Calculated properties

HSE06 run on V_N+F defect near the interface of a pseudomorphic Al0.25Ga0.75N film on GaN(0001), 1.6 Å into the Al0.25Ga0.75N from interface 2, the N face, (000-1), of GaN against Al0.25Ga0.75N (remark: one site in one model; not checked against measurements) finished: binding energy (positive if bound) relative to interstitial F 4.5 Å into the Al0.25Ga0.75N (Fermi level at the VBM of GaN) = 7.11 eV, binding energy (positive if bound) relative to interstitial F 4.5 Å into the Al0.25Ga0.75N (Fermi level at mid-gap of GaN) = 4.79 eV, binding energy (positive if bound) relative to interstitial F 4.5 Å into the Al0.25Ga0.75N (Fermi level at the CBM of GaN) = 2.82 eV